## PbSi9 (I-4), +1.8% shear strain between [110] and [001]
GFN1-xTB (tight binding) results
remark: doubtful: the gap is so narrow that the bands may be inverted
hole effective mass (harmonic mean over directions): 0.297 m_0

## In2GaAl3N6 (Cm), -1.5% biaxial strain in the (001) plane
DFT-PBE results
remark: doubtful
hole effective mass (harmonic mean over directions): 1.156 m_0

## MgGeO2 (Pm)
DFT (LDA) results
remark: doubtful
hole effective mass (harmonic mean over directions): 3.292 m_0

## Ba2Bi2O5 (P2_1/c), -1.2% biaxial strain in the (001) plane
DFT-PBE results
remark: doubtful
hole effective mass (harmonic mean over directions): 1.112 m_0